Simulation summary

GGA-PBEsol run on SnAuNa2 (F-43m, no. 216), neutral gold-on-sodium antisite (AuNa) (next to 4 Na and 4 Sn), 32-atom host supercell, chemical potentials taken from the elemental phases finished: E_f = -0.21 eV
r²SCAN run on ordered W0.5Mo0.5Ru3 (P-6m2, no. 187), neutral nitrogen interstitial defect (N(i)), 24-atom host supercell, chemical potentials taken from the elemental phases (remark: doubtful: it includes the strain energy of another functional's geometry) finished: E_f = 0.15 eV
PBE+D3(BJ) run on ZrCl3 (P6_3/mcm, no. 193), neutral nitrogen interstitial defect (N(i)), chlorine-rich, 24 atoms/cell finished: E_f = 1.44 eV
PBE+D3(BJ) run on MoW2NbSe8 (Pmm2, no. 25), neutral selenium-site vacancy (VSe) (next to 2 Nb and 1 W), 24-atom host supercell, chemical potentials taken from the elemental phases finished: E_f = 2.71 eV
TPSS run on hcp Pd (P6_3/mmc, no. 194), neutral nitrogen interstitial defect (N(i)), 36-atom host supercell, chemical potentials taken from the elemental phases (remark: doubtful: it includes the strain energy of another functional's geometry) finished: E_f = 1.54 eV
GGA-PBEsol run on ordered Al0.5Ga0.5P (P-4m2, no. 115), neutral aluminum-on-gallium antisite (AlGa), 32-atom host supercell, chemical potentials taken from the elemental phases finished: E_f = -0.35 eV
SCAN run on Pb2K (Fd-3m, no. 227), neutral lead interstitial (Pb(i)), potassium-rich, 24 atoms/cell (remark: doubtful: it includes the strain energy of another functional's geometry) finished: E_f = 1.66 eV
vdW-DF run on LaYO3 (P3m1), neutral O vacancy (12-fold site), 30-atom cell, from the pure elements (remark: doubtful: it includes the strain energy of another functional's geometry) finished: E_f = 6.87 eV